Simulation summary

HSE06 predicts that the (0001) surface of FeCo4 (space group P-3m1) (20.2 Å film) (remark: doubtful) has a work function of 4.62 eV. BLYP gives the tetragonal Hf5N4(100) surface (space group I4/m) (film thickness 10.6 Å) a work function of 2.01 eV. TM predicts that the tetragonal Ru2CoNiAl4(100) surface (space group I4/mmm) (film thickness 10.4 Å) has a work function of 4.86 eV. PBEsol gives the tetragonal SnGe7C2(100) surface (space group I-4m2) (film thickness 7.4 Å) a work function of 4.61 eV. r2SCAN predicts that the tetragonal Ti2Co2Pd(101) surface (space group P4/mbm) (film thickness 5.3 Å) has a work function of 3.86 eV. PBEsol predicts that the (10-11) surface of Ta7Ir6 (space group R-3m) (8.9 Å film) has a work function of 4.62 eV. rVV10 predicts that a two-dimensional (2D) nanosheet of rhombohedral MnPdTe2 (space group R3m) (3-layer stack) (remark: doubtful) has a work function of 4.88 eV. PBEsol gives the monoclinic SnSeTe(110) surface (space group C2/m) (film thickness 7.6 Å) a work function of 4.83 eV. LDA predicts that Pb(Sb) in a sheet of SbSeO (1-in-10 replacement) (remark: doubtful) has a work function of 4.90 eV. LDA predicts that a slab model of the (101) surface of TiAg (about 14 Å thick, with gold in place of the outermost silver) has a work function of 4.71 eV. vdW-DF-cx gives the monoclinic Mn2Al3Si2(010) surface (space group Cm) (film thickness 7.5 Å) a work function of 4.15 eV. HSEsol gives the (0001) surface of trigonal Te (space group P3121) (7.9 Å film) a work function of 5.24 eV. As measured, Te (A8, P3121) has a work function of 4.73 eV (thermionic). mBEEF predicts that Mo(S)^{0} (next to 2 Mo and 1 W) in a sheet of ZrWMoS6 (27-atom supercell) (remark: doubtful) has a work function of 5.99 eV. WC gives the (100) surface of NaLi2CrO4 (space group I-42m) (7.5 Å film) a work function of 4.08 eV. r2SCAN+rVV10 predicts that the rhombohedral Sc4Co2Au(0001) surface (space group R-3m) (film thickness 14.2 Å) has a work function of 2.81 eV. PBEsol predicts that the orthorhombic Pd2Cu3Ga8(010) surface (space group Cmmm) (film thickness 18.4 Å) has a work function of 4.46 eV.